When the reaction Ir(C2H4)2(Cp)* → Ir(C2H4)(Cp)* + C2H4* on Ir(211) precovered with 7.7 NH per nm² (1.82 nm² cell) is calculated with rev-vdW-DF2 (remark: this method missed its lab check on clean surfaces' barriers; the barrier may be too high, as the path starts above the reactants' lowest state; the clean surface was searched harder than the layer; DFT didn't follow the whole path; the clean surface's value is doubtful), the energy of the transition state less that on the clean surface, both relative to the gas is 4.05 eV. When the loss of one H atom from adsorbed CH3CH2I to the Mo(110) surface, leaving CH3CHI* and H*, at a fluorine precoverage of 10.7 atoms per nm² (1.12 nm² cell) is calculated with rev-vdW-DF2 (remark: this method missed its lab check on clean surfaces' barriers; the layer has a lower arrangement that the search missed; the layer rearranges into a higher form than its reference, and a lower one may exist; the clean surface's value is doubtful), the energy of the transition state less that on the clean surface, both relative to the gas is 1.27 eV. We ran r2SCAN+rVV10//rev-vdW-DF2 on the reaction HCOOH* → HCO* + OH* on Ru(10-15) precovered with 1.8 PhEt per nm² (1.69 nm² cell, PhEt: ethylbenzene) (remark: the same calculation in rev-vdW-DF2 missed its lab check on clean surfaces' barriers; the clean surface's cell may differ in width) and found that its energy of the transition state less that on the clean surface, both relative to the gas is -0.08 eV. We ran optB88-vdW//rev-vdW-DF2 on the reaction Rh(EtCp)(CO)2* + O* → Rh(EtCp)(CO)* + CO2* on Rh(111) precovered with 7.6 O per nm² (1.57 nm² cell) (remark: the same calculation in rev-vdW-DF2 missed its lab check on clean surfaces' barriers; the layer has a lower arrangement that the search missed; the layer rearranges into a higher form than its reference, and a lower one may exist; the search may have missed a lower arrangement of the layer; the clean surface's cell may differ in width) and found that its energy of the transition state less that on the clean surface, both relative to the gas is 1.40 eV.